{"compound": "wurtzite BeO", "system": "Gd-on-Be substitution (Gd_Be)", "method": "DD-RSH-CAM", "d_min(Gd–O), q = -2 [angstrom]": 2.13, "off-center distance of the Gd dopant, charge state -2 [angstrom]": 0.42, "d_min(Gd–O), q = -3 [angstrom]": 2.14, "off-center distance of the Gd dopant, charge state -3 [angstrom]": 0.41, "d_min(Gd–O), q = -5 [angstrom]": 2.13, "off-center distance of the Gd dopant, charge state -5 [angstrom]": 0.30}